Computed values

Compound & Case & Functional & Remark & Result \\
\hline
the gas-phase reaction InCl2(OEt) → InHCl2 + MeCHO & - & ωB97M-V//PBE0-D3(BJ) & not checked against measurements & ΔH_rxn at 298 K 69.1 kJ mol⁻¹; G(products) − G(reactants) at 298 K and 1 bar 20 kJ mol⁻¹; G(products) − G(reactants) at 500 K and 1 bar -16 kJ mol⁻¹; G(products) − G(reactants) at 700 K and 1 bar -52 kJ mol⁻¹ \\
homogeneous gas reaction of RhCl(CO)2 with N2O yielding RhOCl(CO)2 and N2 by transfer of an oxygen atom & - & CCSD(T)//ωB97X-D3(BJ) & the same calculation in ωB97M-V missed its lab check on transition metals' reaction enthalpies; a large T1 diagnostic & Δ_rH(298 K) -69.3 kJ mol⁻¹ \\
insertion reaction AlH(CH3)2 + SiH2 → Al(SiH3)(CH3)2 in the gas phase & - & CCSD(T)//ωB97X-D3(BJ) & - & Δ_rH(298 K) -227.2 kJ mol⁻¹ \\
gas-phase reaction GaH2(NiPr2) → GaH3 + iPrN=CMe2 & - & ωB97M-V//PBE0-D3(BJ) & not checked against measurements & ΔH_rxn at 298 K 115.5 kJ mol⁻¹; G(products) − G(reactants) at 298 K and 1 bar 64 kJ mol⁻¹; G(products) − G(reactants) at 500 K and 1 bar 29 kJ mol⁻¹; G(products) − G(reactants) at 700 K and 1 bar -5 kJ mol⁻¹ \\
gas-phase reaction BiH2Br → BiH + HBr & - & PBE0-D3(BJ) & not checked against measurements; spin-orbit coupling is treated only roughly & ΔH_rxn at 298 K 98.4 kJ mol⁻¹; molar reaction entropy Δ_rS_m at 298 K and 1 bar 114 J/(mol K) \\
the gas-phase reaction SiH2I2 + H2O → SiHI2(OH) + H2 & - & ωB97M-V//PBE0-D3(BJ) & - & ΔH_rxn at 298 K -89.0 kJ mol⁻¹; G(products) − G(reactants) at 298 K and 1 bar -82 kJ mol⁻¹; G(products) − G(reactants) at 500 K and 1 bar -78 kJ mol⁻¹; G(products) − G(reactants) at 700 K and 1 bar -75 kJ mol⁻¹ \\
gas-phase reaction Ru(CH2CHCH2)2(cod) → Ru(cod) + CH2CHCH2CH2CHCH2 & cod: 1,5-cyclooctadiene & ωB97M-V//PBE0-D3(BJ) & not checked against measurements & Δ_rH(298 K) 273.8 kJ mol⁻¹ \\
gas-phase reaction SiH2Cl2 → SiCl2 + H2 & - & ωB97M-V//PBE0-D3(BJ) & - & ΔH_rxn at 298 K 140.0 kJ mol⁻¹; G(products) − G(reactants) at 298 K and 1 bar 103 kJ mol⁻¹; G(products) − G(reactants) at 500 K and 1 bar 77 kJ mol⁻¹; G(products) − G(reactants) at 700 K and 1 bar 50 kJ mol⁻¹ \\
the gas-phase reaction GeH3(OMe) → GeH2 + MeOH & - & ωB97M(2)//PBE0-D3(BJ) & not checked against measurements & ΔH_rxn at 298 K 176.2 kJ mol⁻¹ \\
the gas-phase reaction HfBr4 → HfBr3 + Br & - & ωB97M-V//PBE0-D3(BJ) & not checked against measurements & Δ_rH(298 K) 422.4 kJ mol⁻¹ \\
insertion reaction SiHCl3 + SiF2 → SiHF2SiCl3 in the gas phase & - & r2SCAN-D4//ωB97X-D3(BJ) & - & Δ_rH(298 K) -134.4 kJ mol⁻¹ \\
silyl-transfer reaction Ti(CH3)Cl3 + SiH4 → Ti(SiH3)(CH3)Cl2 + HCl in the gas phase & - & ωB97M-V//ωB97X-D3(BJ) & not checked against measurements & Δ_rH(298 K) 179.0 kJ mol⁻¹; ΔG of reaction at 100 °C and 1 bar 169.0 kJ mol⁻¹; ΔG of reaction at 200 °C and 1 bar 166.8 kJ mol⁻¹; ΔG of reaction at 300 °C and 1 bar 164.6 kJ mol⁻¹; ΔG of reaction at 400 °C and 1 bar 162.4 kJ mol⁻¹ \\
gas-phase reaction RuHF5 → RuF4 + HF & - & CCSD(T)//PBE0-D3(BJ) & not checked against measurements; a species has a lower, rearranged form & ΔH_rxn at 298 K -241.3 kJ mol⁻¹ \\
the gas-phase ligand exchange RhCl(PF3)2 + SiH2Cl2 → RhH(PF3)2 + SiHCl3 & - & ωB97M-V//ωB97X-D3(BJ) & not checked against measurements & Δ_rH(298 K) -3.9 kJ mol⁻¹; ΔG of reaction at 100 °C and 1 bar -4.4 kJ mol⁻¹; ΔG of reaction at 200 °C and 1 bar -5.1 kJ mol⁻¹; ΔG of reaction at 300 °C and 1 bar -6.0 kJ mol⁻¹; ΔG of reaction at 400 °C and 1 bar -7.0 kJ mol⁻¹ \\
the gas-phase reaction BiH2Ph → BiH + C6H6 & - & ωB97M(2)//PBE0-D3(BJ) & not checked against measurements; spin-orbit coupling is treated only roughly & ΔH_rxn at 298 K -21.4 kJ mol⁻¹ \\
gas-phase reaction MoCl5 + Si(OCH3)(OSiH3)3 → Mo(OSi(OSiH3)3)Cl4 + CH3Cl & second reactant: a molecular model of a methoxy group; surface modeled: silica & PBE0-D3(BJ)//ωB97X-D3(BJ) & not checked against measurements & Δ_rH(298 K) -68.6 kJ mol⁻¹ \\